Calculated properties

CdSiAsP in I2₁2₁2₁, no. 24 / DD-RSH-CAM with spin-orbit coupling / calculated minimum direct energy gap less the fundamental gap with the dielectric-dependent range-separated hybrid DD-RSH-CAM: 0.00 eV